Ga6ScY2 [No. 191]; DFT (r2SCAN); Drude plasma frequency: 4.62 eV; Fermi velocity v_F (rms): 6.56 ×10⁵ m/s; ρ·λ: 15.7 ×10⁻¹⁶ Ω m²; minimum plasma frequency: 4.06 eV; ħω_p (max): 4.87 eV; resistivity scaling figure of merit ρλ for the best axis: 14.6 ×10⁻¹⁶ Ω m²
Ga6Ti3V2 [No. 59]; DFT (r2SCAN); Drude plasma frequency: 2.32 eV; Fermi velocity v_F (rms): 2.25 ×10⁵ m/s; ρ·λ: 22.5 ×10⁻¹⁶ Ω m²; minimum plasma frequency: 1.83 eV; ħω_p (max): 2.95 eV; resistivity scaling figure of merit ρλ for the best axis: 14.3 ×10⁻¹⁶ Ω m²
MoPd9Zn2 [P4/mmm]; DFT (r2SCAN); Drude plasma frequency: 3.19 eV; Fermi velocity v_F (rms): 2.96 ×10⁵ m/s; ρ·λ: 17.5 ×10⁻¹⁶ Ω m²; minimum plasma frequency: 2.00 eV; ħω_p (max): 3.64 eV; resistivity scaling figure of merit ρλ for the best axis: 14.5 ×10⁻¹⁶ Ω m²
Au8GaAl2 [C2/m]; DFT (r2SCAN); Drude plasma frequency: 5.61 eV; Fermi velocity v_F (rms): 9.99 ×10⁵ m/s; ρ·λ: 16.3 ×10⁻¹⁶ Ω m²; minimum plasma frequency: 4.96 eV; ħω_p (max): 5.96 eV; resistivity scaling figure of merit ρλ for the best axis: 14.5 ×10⁻¹⁶ Ω m²
ordered W0.5Mo0.5 [No. 67]; DFT (r2SCAN); Drude plasma frequency: 7.65 eV; Fermi velocity v_F (rms): 8.78 ×10⁵ m/s; ρ·λ: 7.81 ×10⁻¹⁶ Ω m²; minimum plasma frequency: 7.31 eV; ħω_p (max): 7.95 eV; resistivity scaling figure of merit ρλ for the best axis: 7.04 ×10⁻¹⁶ Ω m²
BBa2Pd6Sn [No. 166]; DFT (r2SCAN); Drude plasma frequency: 2.81 eV; Fermi velocity v_F (rms): 3.39 ×10⁵ m/s; ρ·λ: 24.6 ×10⁻¹⁶ Ω m²; minimum plasma frequency: 2.73 eV; ħω_p (max): 2.85 eV; resistivity scaling figure of merit ρλ for the best axis: 23.8 ×10⁻¹⁶ Ω m²
Cu4ScZn4 [No. 139]; DFT (r2SCAN); Drude plasma frequency: 6.03 eV; Fermi velocity v_F (rms): 7.36 ×10⁵ m/s; ρ·λ: 10.6 ×10⁻¹⁶ Ω m²; minimum plasma frequency: 5.39 eV; ħω_p (max): 7.14 eV; resistivity scaling figure of merit ρλ for the best axis: 8.12 ×10⁻¹⁶ Ω m²
BaMg8Zn4 [No. 139]; DFT (r2SCAN); Drude plasma frequency: 4.34 eV; Fermi velocity v_F (rms): 6.45 ×10⁵ m/s; ρ·λ: 18.4 ×10⁻¹⁶ Ω m²; minimum plasma frequency: 3.72 eV; ħω_p (max): 5.37 eV; resistivity scaling figure of merit ρλ for the best axis: 12.9 ×10⁻¹⁶ Ω m²
In2La2Pd3Rh [No. 156]; DFT (r2SCAN); Drude plasma frequency: 4.16 eV; Fermi velocity v_F (rms): 5.42 ×10⁵ m/s; ρ·λ: 16.1 ×10⁻¹⁶ Ω m²; minimum plasma frequency: 3.02 eV; ħω_p (max): 4.62 eV; resistivity scaling figure of merit ρλ for the best axis: 13.4 ×10⁻¹⁶ Ω m²
P4V7 [No. 12]; DFT (r2SCAN); Drude plasma frequency: 2.42 eV; Fermi velocity v_F (rms): 1.97 ×10⁵ m/s; ρ·λ: 17.6 ×10⁻¹⁶ Ω m²; minimum plasma frequency: 2.15 eV; ħω_p (max): 2.77 eV; resistivity scaling figure of merit ρλ for the best axis: 13.8 ×10⁻¹⁶ Ω m²
LaTi4N6 [Cmcm]; DFT (r2SCAN); Drude plasma frequency: 2.50 eV; Fermi velocity v_F (rms): 3.35 ×10⁵ m/s; ρ·λ: 31.2 ×10⁻¹⁶ Ω m²; minimum plasma frequency: 1.42 eV; ħω_p (max): 3.73 eV; resistivity scaling figure of merit ρλ for the best axis: 15.8 ×10⁻¹⁶ Ω m²
Al6Ga2Ni [No. 71]; DFT (r2SCAN); Drude plasma frequency: 5.04 eV; Fermi velocity v_F (rms): 8.26 ×10⁵ m/s; ρ·λ: 16.9 ×10⁻¹⁶ Ω m²; minimum plasma frequency: 4.79 eV; ħω_p (max): 5.34 eV; resistivity scaling figure of merit ρλ for the best axis: 15.6 ×10⁻¹⁶ Ω m²